First-principles data

Within PBEsol, fluorine on the nitrogen site (site 1 of 2) in alpha-Mg$_{3}$N$_{2}$ (site fraction 1/16) is found to have a ΔE$_{sub}$ of -1.34 eV.